According to r2SCAN, Ti2KO4 (Pmmn, no. 59) (remark: the magnetic order is undecided) has a largest local moment of 0.40 μ_B, a saturation magnetisation μ_0M_s of 0.00 T and an energy of the lowest non-ferromagnetic order relative to the ferromagnetic state of 0.0 meV per magnetic atom.

According to r2SCAN, AlFe3Te2 (P6_3/mmc, no. 194) (remark: the magnetic order is undecided) has a largest local moment of 2.84 μ_B, a saturation magnetisation μ_0M_s of 0.69 T, a magnitude of the spin polarization at the Fermi level of 21 % and an energy of the lowest non-ferromagnetic order relative to the ferromagnetic state of 2 meV per magnetic atom.

According to r2SCAN, Hg2Fe3Th (P6/mmm, no. 191) has a largest local moment of 2.89 μ_B, a saturation magnetisation μ_0M_s of 0.00 T, a magnitude of the spin polarization at the Fermi level of 0.00 % and an energy of the lowest non-ferromagnetic order relative to the ferromagnetic state of -18 meV per magnetic atom.

According to HSE06, ReTa7Sr12O32 (P1, no. 1) (remark: the magnetic order is undecided) has a largest local moment of 0.83 μ_B and a saturation magnetisation μ_0M_s of 0.03 T.